Task: estimate the rev-vdW-DF2 result for SiH3(NEt2) adsorbed on bare Cu(111) (molecularly adsorbed at 1.14 per nm²).
Answer: shortest Si(adsorbate)-Cu(surface) bond length 2.36 Å